DFT results

| Crystal | Space group | Functional | Result |
|---|---|---|---|
| PbSi | I-4m2 | RPBE | density of electronic states g(E) within roughly 0.2 eV on either side of the Fermi level 0.484 states/eV per atom; Fermi velocity averaged over the Fermi surface 11.66 10⁵ m/s |
| TaNb3O8 | Cmmm | PBE | length of lattice vector a 7.013 Å; lattice constant b 7.022 Å; lattice parameter c 5.841 Å; ρ 6.786 g cm⁻³; nearest-neighbor distance averaged over all atoms 2.029 Å |